Calculations on ZrPt6Zn5 in Cmmm with PET-OMAD-S (machine-learned potential) (remark: without LO-TO splitting) yield an ω_max(Γ) of 229 1/cm.

Calculations on Ni at the Pt position (10-fold site) in Mo1 Pt2 Si3 in Pmc2_1, No. 26 (1 out of 8) with r²SCAN yield a ΔE_sub of 0.60 eV.

With GGA-PBEsol, we obtain for Ga1 Ni1 Pd1 Ti1 in F-43m, No. 216 an atomic volume of 13.6 Å³ per atom.

Calculations on a neutral C vacancy in Sc4CuC2Sb in P-6m2 (32-atom cell, from the pure elements) with r2SCAN+SOC yield a formation energy of 1.99 eV.

With r²SCAN, we obtain for the (100) surface of AcHO2 in P21 (12.7 Å film) a specific surface energy of 0.56 J m-2.

With GGA-PBEsol, we obtain for Nb1 Pd1 Zn2 in P4/mmm, No. 123 an atomic volume of 14.6 Å³ per atom.

With rSCAN, we obtain for a neutral Ni antisite on the Au site in As4 Au1 La2 Ni3 in P-4m2, No. 115 (relative to the pure elements, supercell of 40 atoms) (remark: doubtful: it includes the strain energy of another functional's geometry) a formation energy of -0.81 eV.

With GGA-PBEsol, we obtain for Ga at the Al position in Al2 Mo5 Ti1 in R-3m, No. 166 (1 out of 8) a density of states within about 0.4 eV of the Fermi energy of 1.104 states/eV per atom.